{"formula": "MgAu5Sb (magnesium gold antimonide)", "sg": "P4/mmm", "xc": "DFT-HSE06", "bandgap calculated with spin–orbit coupling (SOC) [eV]": 0.00}
{"formula": "Ba2AgBi", "sg": "P4/mmm", "xc": "DFT-HSE06", "bandgap calculated with spin–orbit coupling (SOC) [eV]": 0.00}